Q: What does PBEsol give for a (11-20) slab of ZnAl<sub>3</sub>C<sub>3</sub> (space group R3m, #160) (8.4 Å thick film)?
A: The γ<sub>surf</sub> is 1.89 J/m².

Q: What does PBE give for tellurium incorporated on the phosphorus sublattice in filled skutterudite LaOs<sub>4</sub>P<sub>12</sub> (substituted fraction x = 1/24) (remark: doubtful)?
A: The DOS within ~0.4 eV of E<sub>F</sub> is 0.130 states/eV per atom.